First-principles data

We ran ωB97M-V//ωB97X-D3(BJ) on the fragmentation of gaseous Co(SiH₃) into Co⁻ and SiH₃ upon electron attachment (remark: not checked against measurements) and found that its thermodynamic threshold energy at 0 K is 1.67 eV.
When the Cl-loss channel forming Te(NH₂)⁻ in DEA to gaseous TeCl(NH₂) is calculated with B2GP-PLYP-D3(BJ)//ωB97X-D3(BJ) (remark: not checked against measurements), the thermodynamic threshold energy at 0 K is 1.19 eV.